* Rh2Zr3Sc2 [C2/m]: r²SCAN wavelength of the reflectance dip 440 nm, reflectance at the dip minimum 46 %